ordered Hf$_{0.5}$Ti$_{0.5}$PdCdZn (Pmm2) (m/n superlattice, m = 1, n = 1) was studied in rSCAN (remark: doubtful: the average over energy may be far from the value at the Fermi level itself, and can even change the other way), where its average DOS within approximately ±0.4 eV of the Fermi level equals 0.606 states/eV per atom.
In experiments on TiO2 (P42/mnm), the band gap is 3.0 eV (rutile, direct). rutile TiO2 (P42/mnm) was studied in DFT-r2SCAN, where its computed band gap equals 2.21 eV.
CaMgCd$_2$Cl$_8$ (P2$_1$/m) (m/n superlattice, m = 2, n = 2) was studied in PBE+D3(BJ), where its average distance from Mg to its 6 nearest neighbors equals 2.550 angstrom and its average distance from Ca to its 6 nearest neighbors equals 2.706 angstrom.
A 2D slab of WSTe (parallel bilayer, S-on-W stacking) was studied in DFT-PBE, where its computed band gap equals 0.00 eV.